{"formula": "single Ru adatom on the Cu(100) surface alloy with 25 at.% Co in the outermost layer", "xc": "r²SCAN+rVV10", "remark": "this method missed its lab check on metal adatoms; the added element's arrangement is assumed", "adsorption energy relative to the free atom (negative = bound) [eV]": -4.323}
{"formula": "single Mo atom adsorbed on Ta(110)", "xc": "RPBE", "remark": "the same calculation in r2SCAN+rVV10 missed its lab check on metal adatoms", "adsorption energy relative to the free atom (negative = bound) [eV]": -4.724}